Simulation summary

monoclinic Pt₃TeSSe₄ (#8); PBE+D3(BJ); density of states within about 0.4 eV of the Fermi level 0.281 states/eV per atom; energy of mixing from Pt3S2Se4 and Pt3Te2Se4 in the C2/m structure 4.347 meV/atom
tetragonal ordered Al₀.₅In₀.₅P (#115); SevenNet-0 (machine-learned potential); volume 23 Å³/atom
monoclinic ZrHf₂Se₃Te₃ (#8); r2SCAN+rVV10; energy of formation -1.3 eV/atom
monoclinic PtHfS₂Se₂ (#6); optB88-vdW; hole mass (harmonic mean over directions) 0.839 m_e; shear modulus (Hill average) 22.15 GPa; Young's modulus (Hill average) 56.06 GPa; Poisson's ratio (Hill average) 0.266
CrB-type CaSi (Cmcm), (001) surface, 9.7 Å film; r2SCAN+D3(BJ) (remark: doubtful: it includes the strain energy of another functional's geometry); surface energy 1.0 J/m2
ScHO2 (Cmc21), N substituting for O (3-fold site), 12.5% N; DFT (LDA); net spin moment of the cell 1 μB; largest spin moment on one atom 0.725 μB
orthorhombic Ni₃Fe₂ (#71); EAM (force field); volume 11 Å³/atom
yttrium mononitride, (001) slab, about 15 Å thick; DFT (LDA); ionization energy 3.5 eV
M'-YTaO4 (P2/c), (010) surface, 10.8 Å film; DFT (PBEsol); ionization energy 7.6 eV
Heusler Pd₂LiGe, neutral vacant Pd site, 32-atom cell, from the pure elements; DFT (PBEsol) (remark: doubtful); defect formation energy 0.8 eV
trigonal Si₂Sb₃AsO₁₄ (#143); DFT (r2SCAN); volume 14 Å³/atom
orthorhombic Mo₂W (#63), (0 0 1) surface plane, 8.9 Å film; EAM (force field); surface energy 2.3 J/m2
Janus PtSSe (#156); vdW-DF2 (remark: doubtful); density of states within about 0.4 eV of the Fermi level 0.189 states/eV per atom
orthorhombic MoW₂TaP₄ (#25), Nb atom occupying a W lattice site (site 2 of 2), 25% Nb; DFT (PBEsol); density of states within about 0.4 eV of the Fermi level 0.424 states/eV per atom
tetragonal LMP (#82), Cu atom occupying a Mn lattice site, 1 in 5; DFT (PBEsol); lattice constant a 4.857 Å; lattice constant c 7.232 Å; mean distance from the doped site to its 4 nearest neighbours 2.026 Å; change in volume per atom -1.706 %
GeSi5 (P2/m), neutral Si-on-Ge antisite, 24-atom cell, Si-rich; DFT (PBEsol) (remark: doubtful: it includes the strain energy of another functional's geometry); defect formation energy 0.1 eV
orthorhombic ordered K₀.₅Na₀.₅MnFeAs₂ (#35); SevenNet-0 (machine-learned potential); energy of formation -0.3 eV/atom
cubic palladium diantimonide (#205), (0 0 1) surface plane, 6.6 Å film; DFT (PBE); mean distance to the nearest neighbour 2.601 Å; distance between the film's outermost nuclei 4.434 Å; shortest distance between two atoms 2.596 Å
tetragonal WGeSi (#107), (1 1 0) surface plane, 4.6 Å film; DFT (PBEsol); surface energy 2.2 J/m2
tetragonal Ni₂Co₂Fe (#139), (1 1 0) surface plane, 7.0 Å film; DFT (PBE); surface energy 2.3 J/m2
Li2IrGa (F-43m), (110) surface, 4.2 Å film; DFT (PBEsol); surface energy 1.1 J/m2
NbFeSb (F-43m), Ti substituting for Nb, 1 in 8; DFT (r2SCAN); net spin moment of the cell 1.001 μB; largest spin moment on one atom 0.316 μB
rhombohedral AlLu₃O₆ (#148); DFT (PBEsol); mean electron mass 0.39 m_e
rhombohedral ordered In₀.₈Ga₀.₂P (#160); DFT (PBE) (remark: doubtful: it includes the strain energy of another functional's geometry); energy of formation -0.3 eV/atom